Simulation summary

[DFT-PBEsol] FeCo7 in P4/mmm, -1.5% strain applied along the [100] axis: density of states N(E) averaged over approximately E_F ± 0.2 eV = 1.116 states/eV per atom, spin polarisation in the vicinity of the Fermi level = -64.05 %, maximum atom-resolved spin moment = 2.529 Bohr magnetons, elastic strain energy = 1.216 meV atom⁻¹, uniaxial stress (tension positive) = -2.277 GPa
[DFT-PBEsol] Pd2Ge in P63/mmc: E_f = -0.44 eV per atom
[DFT (r2SCAN)] MgLa2CrO6 in R-3: density of states N(E) averaged over approximately E_F ± 0.2 eV = 0.519 states/eV per atom, spin polarisation in the vicinity of the Fermi level = 100 %, maximum atom-resolved spin moment = 2.053 Bohr magnetons
[SevenNet-0 (machine-learned potential)] Ti3Ir3GeSi2 in P-6: incompressibility = 199 GPa
[PBE+U] SrNiGe2O6 in C2/c: a = 10.36 Å, b lattice parameter = 9.336 Å, cell parameter along the c axis = 5.538 Å, lattice angle β of the conventional cell = 106.1 degrees
[DFT-PBEsol] Ba2LaPO6 in Fm-3m: E_f = -2.86 eV per atom
[revPBE] LuTiSeO6 in P312 (remark: doubtful: the average over energy may be far from the value at the Fermi level itself, and can even change the other way): density of states N(E) averaged over approximately E_F ± 0.2 eV = 0.499 states/eV per atom
[DFT-PBE] Sc2AlN3 in I-4m2: volume = 13.3 Å³/atom
[DFT-PBEsol] NaPb3 in P4/mmm, (110) in-plane biaxial strain of -0.75%: average of the two in-plane principal stresses (tension taken as positive) = -0.257 GPa
[rSCAN] Fe2Sb in P4/nmm (remark: not the ground state): total magnetic moment per atom = 0.00 μB/atom
[DFT (r2SCAN)] clausthalite (lead selenide): theoretical direct band gap = 0.672 eV; vs experimental value: smallest direct gap 0.29 eV (rocksalt, 300 K, direct)
[DFT-PBEsol] Sr2HfFeO6 in Fm-3m, +1.6% biaxial strain in the (001) plane, other dimensions held: total magnetic moment per atom = 0.20 μB/atom
[GFN1-xTB (tight binding)] In3P2As in C222, +0.5% uniaxial strain along [010]: volume = 27.1 Å³/atom
[DFT (r2SCAN)] GaAl3N4 in Pm, Pm order with 38% unlike pairs: volume = 10.6 Å³/atom
[PBE+D3(BJ)] rhombohedral indium monoselenide, uniaxial strain ∥ [0001]: -3%, transverse dimensions constant: mean nearest-neighbour distance = 2.655 Å, shortest center-to-vertex distance in the Se coordination polyhedron = 2.654 Å, maximum first-shell bond length around selenium = 2.656 Å
[HSE06@PBE] γ-tungsten trioxide, uniaxial strain ∥ [001]: +1.6%, transverse dimensions constant (remark: doubtful: a control may not isolate what it is meant to, or may not be quite as described): theoretical direct band gap = 2.738 eV; vs experimental value: unstrained WO3 (P21/c): smallest direct gap 3.5 eV (direct optical gap, photoelectrochemical)